Simulation summary

According to DFT (r2SCAN), La2TiPt3Ge4 (P-4m2, no. 115) has a number of electrons in occupied 5d states per Pt atom of 8.9, an occupied Pt 5d band center relative to the Fermi level of -3.83 eV, a number of electrons in occupied 4s states per Ge atom of 1.4, an occupied Ge 4s band center relative to the Fermi level of -8.91 eV, a number of electrons in occupied 4p states per Ge atom of 2.9 and an occupied Ge 4p band center relative to the Fermi level of -3.31 eV.

According to DFT (r2SCAN), UNi2Ge2 (I4/mmm, no. 139) has a number of electrons in occupied 4s states per Ge atom of 1.3, an occupied Ge 4s band center relative to the Fermi level of -9.41 eV, a number of electrons in occupied 4p states per Ge atom of 2.9 and an occupied Ge 4p band center relative to the Fermi level of -3.60 eV.

At the r2SCAN+U level, Na2MgMnF6 (P21/c) shows a number of electrons in occupied 3d states per Mn atom of 5.1, an occupied Mn 3d band centre relative to the VBM of -1.65 eV, a number of electrons in occupied 2p states per F atom of 5.8 and an occupied F 2p band centre relative to the VBM of -4.14 eV.

According to r2SCAN+U, NaCuGaF6 (C2/c, no. 15) has a number of electrons in occupied 3d states per Cu atom of 9.1, an occupied Cu 3d band centre relative to the VBM of -2.94 eV, a number of electrons in occupied 4s states per Ga atom of 0.4, an occupied Ga 4s band centre relative to the VBM of -6.18 eV, a number of electrons in occupied 4p states per Ga atom of 0.5 and an occupied Ga 4p band centre relative to the VBM of -4.29 eV.

At the r2SCAN+rVV10 level, Cs2SeBr4 (I4/mmm, no. 139) shows a number of electrons in occupied 5p states per Cs atom of 6.0, an occupied Cs 5p band centre relative to the VBM of -7.26 eV, a number of electrons in occupied 4p states per Se atom of 3.8, an occupied Se 4p band centre relative to the VBM of -2.70 eV, a number of electrons in occupied 4p states per Br atom of 5.5 and an occupied Br 4p band centre relative to the VBM of -1.89 eV.

At the DFT (r2SCAN) level, LaNi5P3 (Cmcm) shows a number of electrons in occupied 5d states per La atom of 2.3, an occupied La 5d band center relative to the Fermi level of -3.35 eV, a number of electrons in occupied 4f states per La atom of 0.2, an occupied La 4f band center relative to the Fermi level of -2.16 eV, a number of electrons in occupied 3d states per Ni atom of 8.9 and an occupied Ni 3d band center relative to the Fermi level of -2.44 eV.

According to r2SCAN+rVV10, NiCrSe2 (P21/c, no. 14) has a number of electrons in occupied 3d states per Ni atom of 8.8, an occupied Ni 3d band center relative to the Fermi level of -2.12 eV, a number of electrons in occupied 3d states per Cr atom of 4.9, an occupied Cr 3d band center relative to the Fermi level of -2.22 eV, a number of electrons in occupied 4p states per Se atom of 4.5 and an occupied Se 4p band center relative to the Fermi level of -3.76 eV.

At the DFT (r2SCAN) level, Sc2IrZn (P4/mmm, no. 123) shows a number of electrons in occupied 3d states per Sc atom of 2.0, an occupied Sc 3d band center relative to the Fermi level of -2.35 eV, a number of electrons in occupied 5d states per Ir atom of 8.1, an occupied Ir 5d band center relative to the Fermi level of -3.19 eV, a number of electrons in occupied 3d states per Zn atom of 9.9 and an occupied Zn 3d band center relative to the Fermi level of -7.29 eV.

According to r2SCAN+rVV10, NaLiPu2Se4 (Cmcm, no. 63) has a number of electrons in occupied 6d states per Pu atom of 2.1, a number of electrons in occupied 5f states per Pu atom of 5.3, an occupied Pu 5f band centre relative to the VBM of -0.59 eV, a number of electrons in occupied 4p states per Se atom of 4.7 and an occupied Se 4p band centre relative to the VBM of -2.35 eV.

At the DFT (r2SCAN) level, Mg3Pd2PtIn3 (P-62m) shows a number of electrons in occupied 4d states per Pd atom of 9.5, an occupied Pd 4d band center relative to the Fermi level of -3.23 eV, a number of electrons in occupied 5d states per Pt atom of 9.3, an occupied Pt 5d band center relative to the Fermi level of -3.49 eV, a number of electrons in occupied 5s states per In atom of 1.3 and an occupied In 5s band center relative to the Fermi level of -5.87 eV.

According to r2SCAN+rVV10, Rb2CeSc2S6 (C2/m, no. 12) has a number of electrons in occupied 3p states per S atom of 4.8 and an occupied S 3p band centre relative to the VBM of -1.45 eV.

According to DFT (r2SCAN), YNi2Ga3 (P6/mmm) has a number of electrons in occupied 4p states per Ga atom of 2.4 and an occupied Ga 4p band center relative to the Fermi level of -3.62 eV.

At the DFT (r2SCAN) level, SrPd2InGe (P4/nmm, no. 129) shows a number of electrons in occupied 4d states per Pd atom of 9.4, an occupied Pd 4d band center relative to the Fermi level of -3.33 eV, a number of electrons in occupied 5s states per In atom of 1.2, an occupied In 5s band center relative to the Fermi level of -5.65 eV, a number of electrons in occupied 5p states per In atom of 2.2 and an occupied In 5p band center relative to the Fermi level of -2.82 eV.

According to r2SCAN+rVV10, C12H24B2F8GdNa5O21 (R32, no. 155) has a number of electrons in occupied 5d states per Gd atom of 1.2, an occupied Gd 5d band centre relative to the VBM of -3.59 eV, a number of electrons in occupied 4f states per Gd atom of 7.1, an occupied Gd 4f band centre relative to the VBM of -1.91 eV, a number of electrons in occupied 1s states per H atom of 0.5 and an occupied H 1s band centre relative to the VBM of -5.61 eV.

At the DFT (r2SCAN) level, MgNb5O8 (P4/m, no. 83) shows a number of electrons in occupied 4d states per Nb atom of 3.3, an occupied Nb 4d band center relative to the Fermi level of -4.05 eV, a number of electrons in occupied 2p states per O atom of 4.9 and an occupied O 2p band center relative to the Fermi level of -5.77 eV.

According to DFT (r2SCAN), AgCu2AsS4 (I-42m, no. 121) has a number of electrons in occupied 4d states per Ag atom of 9.8, an occupied Ag 4d band centre relative to the VBM of -3.76 eV, a number of electrons in occupied 3d states per Cu atom of 9.7, an occupied Cu 3d band centre relative to the VBM of -2.12 eV, a number of electrons in occupied 4s states per As atom of 1.5 and an occupied As 4s band centre relative to the VBM of -13.47 eV.